Simulation summary

* w-aluminium nitride, Sb dopant on a N site, q = -1, S = 1/2, approximate Cs symmetry: PBEsol on HSE06 geometries net unpaired spin on all aluminum atoms combined 0.61 electrons, net unpaired spin on all nitrogen atoms combined 0.39 electrons, net unpaired spin on all antimony atoms combined 0.00 electrons